When rhombohedral ScSiSe3 [R-3] is calculated with HSE06+D3(BJ), the computed band gap is 2.03 eV.

When LaAg3Zn2 [P63/mmc] is calculated with optPBE-vdW, the density of states within about 0.4 eV of the Fermi level is 0.496 states/eV per atom.

When a substitutional arsenic impurity at the selenium site (site 5 of 5) in trigonal Mg3Cd3Se5Te [P3m1] (1/20 substitution) is calculated with DFT-r2SCAN, the largest spin moment on one atom is 0.313 μB.

We ran DFT-HSE06 on the (11-20) surface of Pt2NiAgAl6 [P3m1] (6.3 Å film) and found that its work function is 4.69 eV.

We ran DFT-PBEsol on a neutral Ti vacancy in zinc-blende TiC [F-43m] (54-atom cell, Ti-rich) and found that its formation energy is 8.25 eV.

When the (110) surface of TiNb [Pm-3m] (4.6 Å film) is calculated with DFT (LDA), the work function is 4.11 eV.

We ran DFT-HSE06 on the (100) surface plane of tetragonal Cr3Rh4 [I4/mmm] (5.3 Å thick film) (remark: doubtful: the cells may differ in a second way, such as a distortion that only some of them made, so their differences needn't come from the stated change) and found that its density of states within about 0.2 eV of the Fermi level is 0.625 states/eV per atom.

We ran DFT-r2SCAN on YMoO4 [I41/amd] and found that its computed band gap is 0.00 eV.